We ran HISS on chlorine at the tellurium position in ZnTe (μ_tot(q = 0) = 1 μB, μ_tot(q = -1) = 0 μB) (remark: one charge is never the lowest (negative U); one vibration describes it poorly; from an extrapolated curve; such values missed their lab check) and found that its Huang–Rhys factor S for relaxation in charge state -1 from the geometry of charge state 0 is 79.

We ran DD-r²SCAN on bismuth at the silicon position in sinoite (Si2N2O) (M_tot = 1 μ_B at q = -2, M_tot = 0 μ_B at q = -3, metastable state at q = -2) (remark: it has rearranged away from the named sites; one charge is never the lowest (negative U); the same atoms are lower as another defect; one vibration describes it poorly; such values missed their lab check) and found that its Huang–Rhys factor S for relaxation in charge state -2 from the geometry of charge state -3 is 73, its effective phonon frequency ħΩ for charge state -2 in the -2/-3 configuration coordinate diagram is 15 meV, its Huang–Rhys factor S for relaxation in charge state -3 from the geometry of charge state -2 is 76, its effective phonon frequency ħΩ for charge state -3 in the -2/-3 configuration coordinate diagram is 21 meV and its emission FWHM at 0 K for hole capture in charge state -3 is 0.44 eV.

We ran DD-r²SCAN on a pair made of fluorine at the nitrogen position and sulfur at the nitrogen position in GaN (M_tot = 0 μ_B at q = +3, M_tot = 1 μ_B at q = +2, metastable state at q = +3) (remark: one charge is never the lowest (negative U); the pair isn't bound at some charges; one vibration describes it poorly; from an extrapolated curve; such values missed their lab check) and found that its Huang–Rhys factor S for relaxation in charge state +2 from the geometry of charge state +3 is 42.

We ran r2SCAN on vanadium (V, which isn't a vacancy) on La's site in hexagonal La2O3 (space group P-3m1) (net spin 2 μB at charge 0 and 3 μB at charge -1) (remark: one vibration describes it poorly; such values missed their lab check) and found that its Huang–Rhys factor S for relaxation in charge state 0 from the geometry of charge state -1 is 41, its effective phonon frequency ħΩ for charge state 0 in the 0/-1 configuration coordinate diagram is 49 meV and its effective phonon frequency ħΩ for charge state -1 in the 0/-1 configuration coordinate diagram is 18 meV.

We ran HISS on interstitial Ni in α-Al2O3 (space group R-3c) (net spin 1 μB at charge -1 and 0 μB at charge -2) (remark: one charge is never the lowest (negative U); one vibration describes it poorly; such values missed their lab check) and found that its Huang–Rhys factor S for relaxation in charge state -1 from the geometry of charge state -2 is 46, its effective phonon frequency ħΩ for charge state -1 in the -1/-2 configuration coordinate diagram is 35 meV, its Huang–Rhys factor S for relaxation in charge state -2 from the geometry of charge state -1 is 38, its effective phonon frequency ħΩ for charge state -2 in the -1/-2 configuration coordinate diagram is 59 meV and its emission FWHM at 0 K for hole capture in charge state -2 is 0.62 eV.

We ran DD-r²SCAN on a pair made of carbon at the nitrogen position and a vacancy on the nitrogen sublattice in β-Si3N4 (3-fold Si-coordinated N site (mean distance 1.73 Å) and 3-fold Si-coordinated N site (mean distance 1.74 Å), total magnetic moment 0 μB for q = 0 and 1 μB for q = -1) (remark: one vibration describes it poorly; such values missed their lab check) and found that its Huang–Rhys factor S for relaxation in charge state 0 from the geometry of charge state -1 is 43, its effective phonon frequency ħΩ for charge state 0 in the 0/-1 configuration coordinate diagram is 25 meV, its Huang–Rhys factor S for relaxation in charge state -1 from the geometry of charge state 0 is 45, its effective phonon frequency ħΩ for charge state -1 in the 0/-1 configuration coordinate diagram is 34 meV, its emission linewidth at 0 K for electron capture by the 0 charge state is 0.56 eV and its emission FWHM at 0 K for hole capture in charge state -1 is 0.47 eV.

We ran HSE06 on nitrogen at the oxygen position in HfZrO4 (space group Pc) (1Hf+2Zr-coordinated O site (mean 2.11 Å), net spin polarization 0 μB in the +3 charge state and 1 μB in the +2 charge state, +2 state taken in its metastable configuration) (remark: it has rearranged away from the named sites; a lower electronic state was found; one vibration describes it poorly; such values missed their lab check) and found that its Huang–Rhys factor S for relaxation in charge state +3 from the geometry of charge state +2 is 32, its effective phonon frequency ħΩ for charge state +3 in the +3/+2 configuration coordinate diagram is 73 meV, its Huang–Rhys factor S for relaxation in charge state +2 from the geometry of charge state +3 is 97 and its effective phonon frequency ħΩ for charge state +2 in the +3/+2 configuration coordinate diagram is 35 meV.

When Sn on Ga's site next to a vacancy of As in zinc-blende GaAs (space group F-43m) (net spin 1 μB at charge +1 and 0 μB at charge 0, in a metastable form at charge +1) is calculated with r2SCAN (remark: one charge is never the lowest (negative U); one vibration describes it poorly; from an extrapolated curve; such values missed their lab check), the Huang–Rhys factor S for relaxation in charge state +1 from the geometry of charge state 0 is 43.

When interstitial B in alpha-quartz SiO2 (space group P3221) (net spin 0 μB at charge +3 and 1 μB at charge +2) is calculated with HISS (remark: one charge is never the lowest (negative U); an unsure charge correction; one vibration describes it poorly; such values missed their lab check), the Huang–Rhys factor S for relaxation in charge state +3 from the geometry of charge state +2 is 55, the effective phonon frequency ħΩ for charge state +3 in the +3/+2 configuration coordinate diagram is 66 meV and the effective phonon frequency ħΩ for charge state +2 in the +3/+2 configuration coordinate diagram is 47 meV.

When a pair made of nitrogen at the oxygen position and a vacancy on the gallium sublattice in β-Ga2O3 (Ga site with 4 O neighbours at a mean 1.84 Å and O site with 3 Ga neighbours at a mean 1.87 Å, magnetic moment 1 μ_B at q = +1 and 2 μ_B at q = 0, metastable configuration at q = +1) is calculated with HSE06 (remark: it has rearranged away from the named sites; the same atoms are lower as another defect; one charge is never the lowest (negative U); one vibration describes it poorly; such values missed their lab check), the Huang–Rhys factor S for relaxation in charge state +1 from the geometry of charge state 0 is 27, the effective phonon frequency ħΩ for charge state +1 in the +1/0 configuration coordinate diagram is 85 meV and the effective phonon frequency ħΩ for charge state 0 in the +1/0 configuration coordinate diagram is 48 meV.

We ran HSE06 on Zn on Al's site next to interstitial H in wurtzite AlN (space group P63mc) (net spin 0 μB at charge 0 and 1 μB at charge -1, in a metastable form at charge 0) (remark: one charge is never the lowest (negative U); one vibration describes it poorly; such values missed their lab check) and found that its Huang–Rhys factor S for relaxation in charge state 0 from the geometry of charge state -1 is 100, its effective phonon frequency ħΩ for charge state 0 in the 0/-1 configuration coordinate diagram is 40 meV, its effective phonon frequency ħΩ for charge state -1 in the 0/-1 configuration coordinate diagram is 42 meV and its emission FWHM at 0 K for hole capture in charge state -1 is 0.48 eV.

When a pair made of interstitial hydrogen and an oxygen interstitial in monoclinic HfO2 (M_tot = 1 μ_B at q = -2, M_tot = 0 μ_B at q = -3, metastable state at q = -3) is calculated with HISS (remark: one charge is never the lowest (negative U); the pair isn't bound at some charges; one vibration describes it poorly; such values missed their lab check), the Huang–Rhys factor S for relaxation in charge state -2 from the geometry of charge state -3 is 49, the effective phonon frequency ħΩ for charge state -2 in the -2/-3 configuration coordinate diagram is 58 meV and the effective phonon frequency ħΩ for charge state -3 in the -2/-3 configuration coordinate diagram is 37 meV.

We ran DD-r²SCAN on a pair made of a silicon-on-carbon antisite and interstitial fluorine in 4H-SiC (at the h site of C, total magnetic moment 0 μ_B for q = +1 and 1 μ_B for q = 0, metastable configuration for q = +1) (remark: one charge is never the lowest (negative U); one vibration describes it poorly; from an extrapolated curve; such values missed their lab check) and found that its Huang–Rhys factor S for relaxation in charge state 0 from the geometry of charge state +1 is 53.

When boron at the beryllium position in wurtzite BeO (space group P63mc) (μ_tot(q = -1) = 0 μB, μ_tot(q = -2) = 1 μB) is calculated with DD-r²SCAN (remark: it has rearranged away from the named sites; one charge is never the lowest (negative U); one vibration describes it poorly; from an extrapolated curve; such values missed their lab check), the Huang–Rhys factor S for relaxation in charge state -2 from the geometry of charge state -1 is 78.

When interstitial N in monoclinic ZrO2 (space group P21/c) (net spin 0 μB at charge +1 and 1 μB at charge 0, in a metastable form at charge +1) is calculated with HSE06 (remark: a lower electronic state was found; one charge is never the lowest (negative U); one vibration describes it poorly; such values missed their lab check), the Huang–Rhys factor S for relaxation in charge state +1 from the geometry of charge state 0 is 41, the effective phonon frequency ħΩ for charge state +1 in the +1/0 configuration coordinate diagram is 48 meV and the effective phonon frequency ħΩ for charge state 0 in the +1/0 configuration coordinate diagram is 36 meV.

When sulfur at the oxygen position in ZnO (μ_tot(q = +2) = 0 μB, μ_tot(q = +1) = 1 μB) is calculated with DD-r²SCAN (remark: one charge is never the lowest (negative U); one vibration describes it poorly; from an extrapolated curve; such values missed their lab check), the Huang–Rhys factor S for relaxation in charge state +2 from the geometry of charge state +1 is 36 and the Huang–Rhys factor S for relaxation in charge state +1 from the geometry of charge state +2 is 92.